Crystal, Symmetry, System, Method, Absolute Seebeck coefficient S(T = 600 K) at doping level N = 1e+18 cm⁻³ [uV/K], Absolute Seebeck coefficient S(T = 600 K) at doping level N = 1e+19 cm⁻³ [uV/K], Absolute Seebeck coefficient S(T = 600 K) at doping level N = 1e+20 cm⁻³ [uV/K], Absolute Seebeck coefficient S(T = 600 K) at doping level N = 1e+21 cm⁻³ [uV/K]
CsAs3O8, #15, hole carriers, HSE06 with spin–orbit coupling, 703, 505, 307, 113